Computed values

Zn2GaPN4 [I-4, #82] | HSE | computed band gap Eg 3.9 eV
In2S3(110) surface [Imm2, #44], 11.2 Å slab | HISS | computed band gap Eg 3.3 eV [expt.: bulk In2S3 (β, I41/amd): band gap 2.1 eV (indirect)]
Al6PAs5(100) surface [C2, #5], 6.0 Å slab | HISS | computed band gap Eg 1.3 eV
Sc2TeS(11-20) surface [R3m, #160], 5.6 Å slab | GGA-PBEsol | computed band gap Eg 0.0 eV